Mg2AgSn2 (I41/amd) (+2.25% biaxial strain in the (100) plane) was studied in GGA-PBEsol (remark: doubtful), where its E_strain equals 5.780 meV per atom.

SnMgGe2O7 (No. 5) (fixed CdSnGe2O7 cell) was studied in HSE06@PBE, where its calculated bandgap equals 4.01 eV.

NbHfGe4 (No. 22) was studied in SCAN, where its density of states within about 0.2 eV of the Fermi energy equals 0.309 states/eV per atom.

A sheet of Zr2HfS6 (uniaxial strain of +3% in the sheet plane, transverse to the shortest primitive vector, no Poisson relaxation) was studied in HSE06@PBE, where its ionization potential equals 6.94 eV.

Within PET-OMat-S (machine-learned potential), SnCdS2 (No. 166) is found to have an average volume per atom of 23.0 A^3/atom.

Mo3TaTi2 (No. 65) (under biaxial strain of +2% in the (001) plane) was studied in PET-OMAD-S (machine-learned potential), where its average volume per atom equals 16.0 A^3/atom.

Within GGA-PBE, La2SO6 (No. 15) is found to have a directional harmonic mean hole mass ⟨1/mh*⟩⁻¹ of 3.229 mₑ.

Within rSCAN, Ga5P2As3 (Imm2) is found to have a directional harmonic mean hole mass ⟨1/mh*⟩⁻¹ of 0.183 mₑ.

NiCoTi2Si2 (No. 38) (under biaxial strain of +1.5% in the (010) plane) was studied in GGA-PBEsol, where its average volume per atom equals 12.9 A^3/atom.

Within SevenNet-l3i5 (machine-learned potential), ordered Sn0.25Si0.75C (No. 38) (-1.6% strain applied along the [100] axis) is found to have an E_strain of 2.920 meV per atom and a stress along the uniaxial loading direction (positive for tension) of -4.961 GPa.

Within GLLB-SC, TaCuS3 (No. 62) (uniaxial ε_[001] = -2.25%, ε⊥ = 0) is found to have an electron band mass of 0.92 mₑ.

InCuAu2 (No. 156) was studied in GGA-PBEsol, where its formation enthalpy equals 0.06 eV atom⁻¹.

AlCuNiRu (No. 99) was studied in GGA-PBEsol, where its density equals 8.555 g/cm3, its mean NN distance equals 2.479 Å, its lattice constant a equals 2.760 Å, its unit-cell parameter c equals 6.380 Å and its average distance from the Ru site to its 14 nearest neighbors equals 2.713 Å.

Within GGA-PBEsol, Ga2S2Te (No. 109) is found to have a formation enthalpy of -0.57 eV atom⁻¹.

PbGaCa2 (No. 38) was studied in PET-OMAD-S (machine-learned potential), where its lowest optical-branch frequency at the BZ center (negative for an imaginary mode) equals 72.32 cm⁻¹.

ordered PtGe0.125Si0.875 (No. 6) was studied in GGA-PBEsol, where its formation enthalpy equals -0.71 eV atom⁻¹.